Computed values

GeS2 [Pa-3] by r2SCAN+D3(BJ) => electronic density of states near the Fermi level (within about 0.4 eV) 0.331 states/eV per atom